Computed values

Crystal	Space group	System	Functional	Remark	Result
reactant complex of the gas-phase abstraction Ru(cod)(CO)3 + OH → Ru(cyclo[CH2CH2CHCHCH2CHCHCH])(CO)3 + H2O	-	doublet; cod: 1,5-cyclooctadiene	PW6B95-D3(BJ)//ωB97X-D3(BJ)	not checked against measurements	enthalpy at 298 K relative to the separated reactants -137.0 kJ/mol
diamond (C)	-	Mg–H complex (Mg_C–Hᵢ), charge 0, spin 1/2, about Cs symmetry, nucleus: C with 4 C at 1.46 to 1.56 Å, 1.46 Å from the atom with the most spin, mean of 2 alike	HSE06	-	isotropic ¹³C hyperfine coupling a -12.0 MHz; axial ¹³C hyperfine coupling b (A∥ = a + 2b) 1.36 MHz; net spin on the atom (in its Voronoi cell) 0.001 electrons; net s spin on the atom (in its PAW sphere) -0.002 electrons; net p spin on the atom (in its PAW sphere) -0.003 electrons
gas-phase reaction [Ga(CF3)3]2 → 2 Ga(CF3)3	-	-	ωB97M-V//PBE0-D3(BJ)	-	Gibbs energy of reaction at 298 K and 1 bar 33 kJ/mol; Gibbs energy of reaction at 500 K and 1 bar -8 kJ/mol; Gibbs energy of reaction at 700 K and 1 bar -47 kJ/mol
alpha-Al2O3	R-3c	N on O's site next to Si on Al's site, charge -1, spin 1/2, about C1 symmetry, nucleus: O with 3 Al at 1.77 to 1.89 Å, 2.49 Å from the atom with the most spin	PBEsol on HSE06 geometries	this charge is never the stable one	isotropic ¹⁷O hyperfine coupling a -98.2 MHz; axial ¹⁷O hyperfine coupling b (A∥ = a + 2b) -11.9 MHz; quadrupole coupling eQVzz/h of ¹⁷O 2.61 MHz; net spin on the atom (in its Voronoi cell) 0.097 electrons
dissociation of adsorbed SiH₂Br into SiHBr* and H* on Si-terminated Mo₅Si₃(110)	-	-	optB88-vdW//rev-vdW-DF2	not checked against measurements	reaction energy (each species adsorbed separately) -0.08 eV
added hydrogen atom in amorphous W₃₆Si₁₄N₅₀	-	not ZPE-corrected, mean across cells	RPBE on rescaled r2SCAN geometries	not checked against measurements; for H in metallic glasses such barriers are mostly above the measured ones; a learned potential made the glass	activation energy of permeation (per atom, from H2 gas) 1.30 eV
cell of 16 CaO formula units in the NaCl structure with 2 Zn substituting for Ca	-	one SQS supercell, lattice and ions fully relaxed	HSE06 on r2SCAN+rVV10 geometries	not checked against measurements	energy relative to 0.875 rock-salt CaO + 0.125 wurtzite ZnO 91.9 meV per formula unit
a-In-Ga-O (cation ratio In:Ga = 2:1)	-	O atom (neighbours Ga at 2.00 Å (which has 5 O), In at 2.03 Å (5 O), In at 2.22 Å (6 O); 2.71 Å from the defect) at an O vacancy (charge 0; the missing O was bonded to 2 In and 1 Ga; nearest metals In at 1.7 Å, Ga at 1.9 Å, In at 2.4 Å, In at 3.4 Å and In at 3.4 Å)	r2SCAN with a full core hole	such values missed their lab check; a learned potential made the glass; it may ionize in a larger cell	shift of the onset of the O K-edge absorption (relative to the same atom without the defect) -0.53 eV; shift of the centroid of the O K-edge absorption (relative to the same atom without the defect) -0.08 eV
anosovite-type Ta₃N₅	-	Ta-site Ag, site 8f (6 × N, mean bond length 2.09 Å)	r²SCAN	-	Bader charge of the Ag atom (defect charge +4) 0.95 e; Bader charge of the Ag atom (defect charge +2) 0.54 e; Bader charge of the Ag atom (defect charge -3) 0.79 e; Bader charge of the Ag atom (defect charge -4) 0.57 e
the reaction Ni(tmeda)Cl2* + Al(CH3)2* → Ni(tmeda)Cl* + Al(CH3)2Cl* on Ni(111)	-	tmeda: tetramethylethylenediamine	optB88-vdW//rev-vdW-DF2	this method puts whole depositions too far uphill; a bond is so stretched that an adsorbate may be little more than its pieces; a pose with a barely broken bond is lower	reaction energy (each species adsorbed separately) -0.88 eV
aqueous cleavage of the Si-O bond of Si(OH)3-OH by water (helped by F⁻)	-	explicit solvation by 3 further H2O, 1 mol dm⁻³ etchant, by an associative mechanism	DLPNO-CCSD(T)/CBS//B3LYP-D4 plus ωB97M-V/SMD solvation	this method missed its lab check	Gibbs energy barrier at 25 °C (largest rise from the reactants or any minimum reached first) 90.8 kJ/mol; log10 of the Eyring rate per bond in s⁻¹ (25 °C, 1 mol/L of etchant) -3.1
Mo_i in amorphous Na₂Si₂O₅	-	charge state q = 0, lowest-energy site per supercell, averaged over supercells	r²SCAN	a learned potential made the glass	Bader charge of Mo 1.25 e; net spin moment 2 μB
amorphous Ga-Zn oxide (Ga:Zn = 2:1)	-	O atom (bonded to 1 Ga and 2 Zn at 1.88 to 2.05 Å), defect-free, quenched sample 4	HSE06 on r2SCAN geometries	such values missed their lab check; a learned potential made the glass	quadrupole coupling C_Q of ¹⁷O -3.05 MHz
hydroxylated α-cristobalite SiO₂(101) (single silanols, 4.9 OH/nm²)	-	loss peak (mostly the O-H stretch of weakly hydrogen-bonded OH bonded to Si; the 2nd highest in wavenumber of 3 such) in the infrared difference spectrum (after less before, reacting groups only, field normal to the surface, 20 cm-1 line width) of the step O-MoOCl3* + H2O → O-MoOCl2(OH)* + HCl (earlier: MoOCl4 binds at O-H and loses Cl as HCl), lateral cell size 1.6 nm²	r2SCAN+rVV10	not checked against measurements; the product may have lower forms	infrared intensity lost (per cell, as that of one line of the same height) 12 km/mol
AlN(0001) at θ(F) = 0.75 ML with respect to top-layer Al	-	reaction Al* + F* + Zn(C2H5)2(g) → Al(C2H5)* + ZnF(C2H5)(g) at a top Al atom (originally bonded to 3 N and 3 F), lateral cell area of 1.33 nm²	RPBE//r2SCAN+rVV10	not checked against measurements; the polar slab has an unscreened field	reaction energy of the ligand's uptake 0.92 eV
w-Al₀.₆₇Sc₀.₃₃N(0001) capacitor (Mo(110) electrodes, shorted, V = 0)	-	8 cation planes thick, ordered alloy with zigzag chains of the rarer cation, at +1% biaxial strain, bcc Mo strained to fit the film, abrupt single-domain model	r2SCAN+rVV10	not checked against measurements	out-of-plane zero-field polarization of the structure in the film's middle (counted from the layered hexagonal structure) 101.8 μC/cm²; electric displacement field in the film's middle 102.7 μC/cm²; out-of-plane strain in the film's middle (relative to the bulk at the same in-plane lattice) 0.4 %; mean out-of-plane polar cation-anion offset in the bulk 0.47 Å
GaAl3P4	P-43m	interstitial Si, an ordered alloy	r2SCAN with HSE06 band edges	a lower state may be missing	transition level above valence band (+2/0) 1.26 eV; transition level below conduction band (+2/0) 1.04 eV
transition state of the gas-phase protolysis Pt(CH3)CpCl2 + HCl → PtCpCl3 + CH4	-	singlet reaction channel	ωB97X-D3(BJ)	-	H-C distance (forming bond) 1.13 Å; H-C Mayer bond order (forming bond) 0.80
the gas-phase protolysis Ru(MeCp)2 + HCOOH → Ru(HCOO)(MeCp) + MeCpH	-	MeCpH: 1-methylcyclopentadiene	ωB97X-D3(BJ)	-	activation entropy at 298 K and 1 bar (from separated reactants, singlet path) -151.4 J/(mol K); zero-point contribution to the activation enthalpy (from separated reactants, singlet path) -3.8 kJ/mol
a shorted capacitor of wurtzite Al0.86Sc0.14N (0001) between N-ended NbN(111) electrodes	-	8 cation planes thick, ordered alloy with zigzag chains of the rarer cation, rock-salt NbN strained to fit the film, single domain, at the interface that the polarization points toward	r2SCAN+rVV10	not checked against measurements; an electrode reconstructed; an interface reacted	areal density of contacts from the film's Al to the electrode's N 8.2 per nm²; shortest length of contacts from the film's Al to the electrode's N 1.95 Å; mean length of contacts from the film's Al to the electrode's N 2.04 Å; areal density of contacts from the film's Sc to the electrode's N 3.3 per nm²; shortest length of contacts from the film's Sc to the electrode's N 2.34 Å; mean length of contacts from the film's Sc to the electrode's N 2.37 Å
the reaction CH2CHCCH* → CHCHCCH* + H* on Ir(100)	-	-	r2SCAN+rVV10//rev-vdW-DF2	the same calculation in rev-vdW-DF2 missed its lab check	activation barrier from the adsorbed reactant 0.24 eV; energy of the transition state relative to the gas-phase reactant -4.77 eV
gaseous SnOCl	-	name: chlorooxotin	G0W0@ωB97X-D3(BJ)//ωB97X-D3(BJ)	not checked against measurements	binding energy of occupied level 7 (counted from the highest, with levels of like energy grouped) 12.1 eV; binding energy of occupied level 8 (counted from the highest, with levels of like energy grouped) 12.5 eV; binding energy of occupied level 9 (counted from the highest, with levels of like energy grouped) 12.6 eV; binding energy of occupied level 10 (counted from the highest, with levels of like energy grouped) 13.0 eV; binding energy of occupied level 11 (counted from the highest, with levels of like energy grouped) 14.2 eV; binding energy of occupied level 12 (counted from the highest, with levels of like energy grouped) 15.9 eV
gas-phase protolysis Nb(N(CH3)2)5 + CH3CH(CH3)OH → Nb(CH3CH(CH3)O)(N(CH3)2)4 + HN(CH3)2	-	-	transition-state theory with Eckart tunneling on PW6B95-D3(BJ)//ωB97X-D3(BJ)	the same calculation in ωB97M-V missed its lab check on rates; overstated, as the saddle lies below the reactants	log10 of the rate constant in cm³ molecule⁻¹ s⁻¹ (100 °C, high-pressure limit) -15.3; log10 of the rate constant in cm³ molecule⁻¹ s⁻¹ (200 °C, high-pressure limit) -15.7; log10 of the rate constant in cm³ molecule⁻¹ s⁻¹ (300 °C, high-pressure limit) -15.9; log10 of the rate constant in cm³ molecule⁻¹ s⁻¹ (400 °C, high-pressure limit) -16.0
perfect face-centred cubic Cu	-	tension normal to (221) at 0 K, lateral lattice fixed, no shear, smallest cell so no slip is possible, tensile stress positive	PBEsol	-	normal stress (at 18% strain) 23.1 GPa; normal stress (at 21% strain) 23.8 GPa; normal stress (at 24% strain) 24.2 GPa; normal stress (at 25.5% strain) 24.2 GPa; normal stress (at 26.25% strain) 24.2 GPa; normal stress (at 27% strain) 24.1 GPa